Calculated properties

We ran PBEsol ΔSCF on r²SCAN+rVV10 geometries on a Si atom (bonded to 3 H and Si; one of 2 alike) of intact adsorbed Si2H6 on amorphous HfO2 with 6.7 F per nm² (coverage 0.84 per nm²) (remark: not checked against measurements; one small patch, and a learned potential made the glass; the surface is metastable, as it has a lower form) and found that its Si 2p3/2 XPS chemical shift referenced to the Si atom bonded to Si and 3 H in the free Si2H6 molecule is -0.02 eV.